Simulation summary

Within r2SCAN+rVV10, a free-standing (-111) film of 5 cation layers cut from monoclinic (P21/c) Hf0.5Zr0.5O2 (Hf and Zr in alternate planes, with 3 NH3 taken up on each face per 44 Å² cell) (remark: not checked against measurements; sensitive to the arrangement of H) is found to have a mean cation q_Bader (cation layer 1 from the higher-E_vac face) of 2.65 e, a mean cation q_Bader (cation layer 2 from the higher-E_vac face) of 2.66 e, a mean cation q_Bader (cation layer 3 from the higher-E_vac face) of 2.67 e, a mean cation q_Bader (cation layer 4 from the higher-E_vac face) of 2.67 e and a mean cation q_Bader (cation layer 5 from the higher-E_vac face) of 2.65 e.
Within r2SCAN+rVV10, an antipolar Pbca ZrO2 (100) slab in vacuum (2 cation layers) (pristine surface, indexed using lattice parameters 10.1, 5.3 and 5.1 Å) (remark: not checked against measurements) is found to have a mean QTAIM charge of the cations in cation plane 1 from the surface (top and bottom averaged) of 2.57 e.
Within r2SCAN+rVV10, a freestanding HfO2 membrane with (-101) faces and 8 cation layers, derived from the monoclinic P21/c polymorph (double-sided H2O adsorption, 3 per side per 35 Å² cell) (remark: not checked against measurements; sensitive to the arrangement of H) is found to have a mean cation q_Bader (cation layer 1 from the higher-E_vac face) of 2.67 e, a mean cation q_Bader (cation layer 2 from the higher-E_vac face) of 2.66 e, a mean cation q_Bader (cation layer 3 from the higher-E_vac face) of 2.65 e, a mean cation q_Bader (cation layer 4 from the higher-E_vac face) of 2.65 e, a mean cation q_Bader (cation layer 5 from the higher-E_vac face) of 2.65 e and a mean cation q_Bader (cation layer 6 from the higher-E_vac face) of 2.65 e.